zincblende aluminum antimonide, P_Sb, charge state q = 0 by PBEsol (partly with r2SCAN force constants) + T-matrix (remark: not checked against measurements) -> resonant frequency of phonon–defect scattering 2.9 THz
OSG network (SiCOH) of composition Si30C10O55H30 with a third as many CH3 groups as silicon atoms, one H2 molecule, lowest-energy site in one cell, centered 2.37 Å from the nearest atom of the pristine glass, shortest H–H contact 2.55 Å by r2SCAN on r2SCAN+rVV10 geometries (remark: not checked against measurements; the glass is a bond-switching model) -> incorporation energy relative to the isolated gas species (negative if bound) -0.03 eV
the gas-phase reaction Co(guan)3 → Co(guan)2 + guan, guan: N,N'-diisopropyl-2-dimethylamidoguanidinato by ωB97M(2)//PBE0-D3(BJ) (remark: not checked against measurements; the functionals disagree widely; far from the other functionals; a ground state's spin is unsure) -> ΔH_diss(298 K) of the bond 215.3 kJ mol⁻¹
amorphous In-Zn-O with In:Zn = 1:3, Zn atom (bonded to 4 O; 2.25 Å from the defect) at an O vacancy (charge +2; the missing O was bonded to 1 In and 3 Zn; nearest metals In at 2.1 Å, Zn at 2.3 Å, Zn at 2.7 Å, Zn at 3.1 Å and Zn at 3.2 Å) by DFT (r2SCAN) (remark: such values missed their lab check; a learned potential made the glass) -> ⁶⁷Zn NMR quadrupolar coupling parameter C_Q 41.7 MHz, asymmetry parameter of the nuclear quadrupole interaction 0.11